Simulation summary

MgZnGa4O8 (F-43m); MACE-MPA-0 (machine-learned potential); vt (polycrystal) 3.637 km s⁻¹; Debye temperature (elastic) 548.1 K
Cd6S3TeSe2 (P31m); Stillinger-Weber (force field); vt (polycrystal) 2.478 km s⁻¹; Debye temperature (elastic) 272.4 K
L12 PtAu3 (Pm-3m); DFT (r2SCAN); vt (polycrystal) 1.008 km s⁻¹; Debye temperature (elastic) 133.1 K
Bi2Sr2Cs5Sb (I4mm, No. 107); PET-OMat-S+D3(BJ) (machine-learned potential); vt (polycrystal) 1.315 km s⁻¹; Debye temperature (elastic) 118.8 K
GaInZnTe4 (I-4, No. 82); DFT-PBE; vt (polycrystal) 1.723 km s⁻¹; Debye temperature (elastic) 177.1 K
InAl3BP5 (Cm, No. 8); SevenNet-0 (machine-learned potential); vt (polycrystal) 3.300 km s⁻¹; Debye temperature (elastic) 408.6 K
Al4Ga2SbPAs4 (C222, No. 21); MACE-MPA-0 (machine-learned potential); vt (polycrystal) 2.934 km s⁻¹; Debye temperature (elastic) 338.6 K
Ga4PAsSb2 (Cm); DFT-PBEsol; vt (polycrystal) 2.687 km s⁻¹; Debye temperature (elastic) 304.8 K
Ni6IrCoGe4Si4 (Pm, No. 6); PET-OMat-S (machine-learned potential); vt (polycrystal) 2.829 km s⁻¹; Debye temperature (elastic) 399.4 K
Cd5Hg3SSeTe6 (P1); MACE-MPA-0+D3(BJ) (machine-learned potential); vt (polycrystal) 1.381 km s⁻¹; Debye temperature (elastic) 144.4 K
Bi4Pt4ScY3 (P-43m, No. 215); DFT-PBEsol; vt (polycrystal) 2.043 km s⁻¹; Debye temperature (elastic) 235.6 K
In6SbAs4P (Cm, No. 8); GFN1-xTB (tight binding); vt (polycrystal) 1.585 km s⁻¹; Debye temperature (elastic) 173.6 K
Na4SeSO8 (F222, No. 22); DFT-PBEsol; vt (polycrystal) 2.679 km s⁻¹; Debye temperature (elastic) 374.6 K
ordered In0.5Ga0.5P3O9 (P1, No. 1); MACE-MPA-0+D3(BJ) (machine-learned potential); vt (polycrystal) 3.511 km s⁻¹; Debye temperature (elastic) 493.5 K
TiGe2O6 (C2, No. 5); MACE-MPA-0 (machine-learned potential); vt (polycrystal) 2.462 km s⁻¹; Debye temperature (elastic) 318.4 K
Zn3Hg2CdSe3Te3 (P31m, No. 157); Stillinger-Weber (force field); vt (polycrystal) 1.769 km s⁻¹; Debye temperature (elastic) 195.2 K
ordered Sn0.25Si0.25Ge0.5O2 (Imm2, No. 44); rigid-ion Morse (force field); vt (polycrystal) 3.550 km s⁻¹; Debye temperature (elastic) 557.4 K
ordered Ta0.5Nb0.5N (Pc, No. 7); PET-OMAD-S (machine-learned potential); vt (polycrystal) 4.063 km s⁻¹; Debye temperature (elastic) 609.3 K
ordered Al1.5In0.5S3 (R3, No. 146); MACE-MPA-0 (machine-learned potential); vt (polycrystal) 3.336 km s⁻¹; Debye temperature (elastic) 418.5 K
SnPbSi2Ge4 (I-4); PET-OMAD-S (machine-learned potential); vt (polycrystal) 2.263 km s⁻¹; Debye temperature (elastic) 256.7 K
SnIn3Ag2Cu2 (Pmm2, No. 25); PET-OMat-S (machine-learned potential); vt (polycrystal) 1.416 km s⁻¹; Debye temperature (elastic) 174.4 K
ordered DyTa0.5Nb0.5O4 (P2, No. 3); MACE-MPA-0 (machine-learned potential); vt (polycrystal) 2.840 km s⁻¹; Debye temperature (elastic) 406.3 K
YScAl2N4 (P1); MACE-MPA-0 (machine-learned potential); vt (polycrystal) 4.492 km s⁻¹; Debye temperature (elastic) 655.9 K
ordered Cd0.25Mg0.25Zn0.5Se (P-42m, No. 111); PET-OMat-S (machine-learned potential); vt (polycrystal) 2.139 km s⁻¹; Debye temperature (elastic) 240.6 K